DFT results

We ran SCAN on MnIrO3 (R-3) (remark: not the ground state) and found that its density of states within about 0.2 eV of the Fermi level is 0.768 states/eV per atom and its largest spin moment on one atom is 4.097 μB. We ran rev-vdW-DF2 on In2Sr3Zn (P4/mmm) (lattice fixed to that of Sr3MgIn2) and found that its density of states within about 0.2 eV of the Fermi level is 0.672 states/eV per atom. We ran LDA on I6InLaRb2 (R3) (1 GPa) and found that its lowest optical phonon at the zone centre (negative if imaginary) is 28.45 cm⁻¹. We ran GW (G0W0 from HSE06) on Al4As3BSb2 (Cm) and found that its calculated band gap is 1.51 eV. We ran r²SCAN on Mg3BN3 (P63/mmc) (+3% uniaxial strain along [1-100]) (remark: without LO-TO splitting) and found that its highest zone-center phonon is 1842 cm⁻¹. When K2O8SSe (P1) is calculated with MACE-MPA-0 (machine-learned potential), the formation energy is -1.39 eV per atom. We ran AM05 on BaInPdZn (R3m) and found that its formation energy is -0.43 eV per atom. When zinc-blende MgSe (under +3.6% shear between [001] and [110]) is calculated with r²SCAN, the mean distance to the nearest neighbour is 2.561 Å, the shortest distance from Se to its first shell of neighbours is 2.561 Å and the longest distance from Se to its first shell of neighbours is 2.584 Å.